Calculated properties

| crystal | system | functional | remark | result |
|---|---|---|---|---|
| bare silicon (001) surface with a 2×1 reconstruction | band of the C-H stretch of CH bonded to three Si (one mode per cell) at the reacting site after the step AsH3(g) → AsH2* + H* (at the two atoms of one dimer (bare Si and bare C)), 2.4 nm² surface cell | GGA-PBEsol | not checked against measurements; the product may have lower forms; rough, from few k-points | IR band intensity per simulation cell (sum over both field directions parallel to the surface) 9.5 km/mol |
| adsorbed CH3NCH2 on θ-CuAl2(101) with mixed Al/Cu termination | - | rev-vdW-DF2 | this method missed its lab check | chemisorption or physisorption energy (negative if bound) -1.58 eV; ΔE_form with CH4, NH3 and H2 gases as the energy reference 1.52 eV |
| lone Ti ad-atom on Ir(100) | - | transition-state theory on r2SCAN+rVV10 | this method missed its lab check on barriers; the prefactor is assumed, and may be tenfold off | rate per path of the adatom exchange mechanism with a surface-layer atom at 25 °C 2.7e-15 s⁻¹; rate per path of the adatom exchange mechanism with a surface-layer atom at 100 °C 7.6e-10 s⁻¹; rate per path of the adatom exchange mechanism with a surface-layer atom at 250 °C 0.0012 s⁻¹; rate per path of the adatom exchange mechanism with a surface-layer atom at 400 °C 3.3 s⁻¹ |
| a shorted capacitor of polar (Pca21) HfO2 (001) between Mo(110) electrodes | 8 cation planes thick, bcc Mo strained to fit the film, abrupt single-domain model, polarization counted from cubic fluorite, with 1/2 O added and 1/2 H added for each outermost cation at its top interface | r2SCAN+rVV10 | not checked against measurements; such voltages were far off in lab checks, mostly with the wrong sign | built-in potential V_bi (n-type Schottky barrier at the top electrode minus that at the bottom, at D = 0) -0.27 V |
| gaseous BBr3(NHMe2) | name: tribromo(dimethylamine)boron | ωB97X-D3(BJ) | - | zero-point vibrational energy (ZPVE) 2.844 eV |
| amorphous In-Zn oxide (In:Zn = 1:5) | O atom (bonded to 1 In and 3 Zn at 1.98 to 2.44 Å), defect-free, quenched sample 6 | LAK on r2SCAN geometries | such values missed their lab check; a learned potential made the glass; the sign means little, as η is near 1 | ¹⁷O QCC (C_Q) -2.32 MHz |
| the reaction SiH3Cl* → SiH3* + Cl* on Ni/Si-terminated NiSi(111) precovered with 1.9 Me-amd per nm² | 1.54 nm² cell, Me-amd: N,N'-dimethylacetamidinate | optB88-vdW//rev-vdW-DF2 | the same calculation in rev-vdW-DF2 missed its lab check on clean surfaces' barriers; the layer rearranges into a higher form than its reference, and a lower one may exist; the saddle has no imaginary mode on a rigid slab; the search may have missed a lower arrangement of the layer; a lower path, on which other bonds change too, may exist; the barrier may be too low, as DFT didn't follow the whole path; getting through the layer probably has a higher barrier | reverse reaction barrier with respect to separately adsorbed products 1.38 eV |
| reconstructed clean β-Si3N4(0001) | one impact of a neutral 50 eV Ar atom, incident at 75° from the normal, on a line that passes 0.98 Å from N at the top and 1.38 Å from Si 0.6 Å below the top, slab at 0 K, depths below the host's highest atom, negative above it | r2SCAN molecular dynamics | one trajectory, not a mean | kinetic energy of the impinging particle at a simulation time of 25.9 fs 49.72 eV; kinetic energy of the impinging particle at a simulation time of 30.1 fs 49.56 eV; kinetic energy of the impinging particle at a simulation time of 53.9 fs 38.24 eV; kinetic energy of the impinging particle at a simulation time of 75 fs 37.16 eV; kinetic energy of the impinging particle at a simulation time of 99.2 fs 37.63 eV; kinetic energy of the impinging particle at a simulation time of 128.1 fs 37.66 eV |
| Ru(CH3)Cp(CO)2 adsorbed on Ru(0001) precovered with 7.5 CO per nm² | supercell area of 1.59 nm² | RPBE//rev-vdW-DF2 | the same calculation in rev-vdW-DF2 missed its lab check on clean surfaces | chemisorption or physisorption energy (negative if bound) 1.40 eV |
| the reaction MoO2Br2* + B* → MoO2Br* + BBr* on Mo(110) precovered with 23.2 B per nm² | 1.12 nm² cell | harmonic transition-state theory on r2SCAN+rVV10//rev-vdW-DF2 | the same calculation in rev-vdW-DF2 missed its lab check on clean surfaces' barriers; a ligand has nearly left the adsorbed molecule; may be too fast, as any rise to the separated fragments isn't counted | log10 of the forward rate coefficient in s⁻¹ per surface site at 200 °C, for unit coverages of the reactants 2.8; log10 of the forward rate coefficient in s⁻¹ per surface site at 300 °C, for unit coverages of the reactants 4.5; log10 of the forward rate coefficient in s⁻¹ per surface site at 400 °C, for unit coverages of the reactants 5.7 |
| the reaction NH2* + O* → NH* + OH* on Al/Ru-terminated RuAl(110) | - | rev-vdW-DF2 | not checked against measurements | reaction energy with each species adsorbed separately 0.04 eV |
| gaseous AsFCl | name: chlorofluoroarsenic | G0W0@ωB97X-D3(BJ)//ωB97X-D3(BJ) | not checked against measurements | vertical ionization energy from occupied level 1 (counted from the HOMO, degenerate levels as one) 9.1 eV; vertical ionization energy from occupied level 2 (counted from the HOMO, degenerate levels as one) 12.2 eV; vertical ionization energy from occupied level 3 (counted from the HOMO, degenerate levels as one) 12.4 eV; vertical ionization energy from occupied level 4 (counted from the HOMO, degenerate levels as one) 12.7 eV; vertical ionization energy from occupied level 5 (counted from the HOMO, degenerate levels as one) 13.0 eV; vertical ionization energy from occupied level 6 (counted from the HOMO, degenerate levels as one) 15.3 eV |